With r2SCAN with HSE06 band edges, we obtain for a S-on-P substitution in BaSi7P10 (P1, triclinic) (1a site, fractional coordinates 0.54, 0.17, 0.91, growth limit where the defect forms most readily) a defect formation energy at the valence band maximum (q = +1) of -0.57 eV and a defect formation energy at the valence band maximum (q = 0) of 0.78 eV.
With r2SCAN+rVV10, we obtain for C8H24Cl4N2Pb (1 0 0) (Cmc21, orthorhombic) (H termination above 2 H, C and C) a surface energy per unit area of 0.09 J m⁻².
With HSE, we obtain for the (102) surface of MgBeS2 (I-42d) (ending in S over Mg2Be2S2, from the bulk band edges) a valence band maximum below the vacuum level of 7.04 eV.
With r2SCAN+U, we obtain for a randomly substituted solid solution of (FexGa1−x)2O3 (x = 0.75) (R-3c, rhombohedral) a mixing energy per atom (ΔE_mix) of 14.5 meV per atom, a regular-solution interaction parameter of 0.194 eV per shared site, a mass density of 5.51 g/cm3 and a relative volume deviation from Vegard's law of 0.3 %.